Simulation summary

gas-phase ligand-exchange reaction Ga(C2H5)3 + In(CH3)3 → Ga(C2H5)2(CH3) + In(C2H5)(CH3)2
functional: PBE0-D3(BJ)//ωB97X-D3(BJ)
remark: not checked against measurements
ΔH_rxn at 298 K: 0.7 kJ/mol

clean Cu(111), N atom (bonded to O and Co, and to 2 Cu of the surface) of intact adsorbed Co(CO)3(NO), coverage = 1.14/nm2
functional: r²SCAN+rVV10
interatomic distance between bonded N and O atoms: 1.29 angstrom
interatomic distance between bonded N and Co atoms: 1.91 angstrom
shortest N(adsorbate)–Cu(surface) bond length: 1.96 angstrom
d_max(N–Cu) to the surface: 1.99 angstrom
vertical offset Δz from the highest non-H atom of the pre-adsorption surface: 1.5 angstrom